We ran rev-vdW-DF2 on AlClI3 on the Al-terminated (100) surface of NiAl (remark: an adsorbate has partly split; some starts fell apart, so it may be short-lived) and found that its shortest Al_ads–Al_surf distance is 2.50 Å, its shortest Cl–Al bond length between adsorbate and surface is 2.32 Å, its shortest I–Al bond length between adsorbate and surface is 2.67 Å, its d(Al–Cl) in the adsorbate is 2.52 Å and its maximum Al-I bond length within the adsorbate is 3.16 Å.